Simulation summary

Within r2SCAN, monoclinic Cu2Na2PuSe4 (C2/m) is found to have a density of states at the Fermi level of 0.45 per eV per atom.
orthorhombic Ag3AlY4 (Pmm2) was studied in r2SCAN, where its density of states at the Fermi level equals 0.85 per eV per atom.